DFT results

Ga2Zn7Sc3 (space group C2/m, no. 12)
functional: r2SCAN
a-axis length: 9.066 Å
length of lattice vector b: 5.236 Å
c: 8.817 Å

Bi2OS2 (space group Ibam, no. 72), As_Bi, 1 out of 12
functional: HSE06
a-axis length: 7.087 Å
length of lattice vector b: 11.36 Å
c: 5.754 Å
average distance from the impurity site to the 2 nearest atoms: 1.789 Å
change in cell volume per atom: 3.586 %

VTaSi (space group P-62m, no. 189)
functional: r2SCAN
a-axis length: 6.692 Å
c: 3.404 Å

MnZr5Sb3 (space group P63/mcm, no. 193), Ti_Zr (8-fold site), 1 out of 20
functional: r2SCAN
a-axis length: 8.652 Å
c: 5.799 Å
average distance from the impurity site to the 8 nearest atoms: 2.983 Å
change in cell volume per atom: -1.056 %

CrTi2MoN4 (space group P3m1), W substituting for Cr, 1 in 4
functional: PBEsol
a-axis length: 2.810 Å
c: 10.86 Å
average distance from the impurity site to the 6 nearest atoms: 2.074 Å
change in cell volume per atom: 1.536 %

Al5CoCr (space group P4/mmm, no. 123)
functional: PBEsol
a-axis length: 4.017 Å
c: 6.267 Å

Al2Ga2SeTe5 (space group P1)
functional: PBEsol
a-axis length: 4.085 Å
length of lattice vector b: 7.130 Å
c: 11.05 Å
mass density: 5.061 g cm⁻³
⟨dNN⟩: 2.556 Å
mean separation ⟨d⟩ between selenium and its 3 closest neighbors: 2.488 Å

ordered Ta5Ge2.5Si0.5 (space group I422, no. 97), Ga_Ge (9-fold site), Ga doping level: 20%
functional: r2SCAN
a-axis length: 6.605 Å
c: 12.03 Å
average distance from the impurity site to the 9 nearest atoms: 2.639 Å
change in cell volume per atom: 0.017 %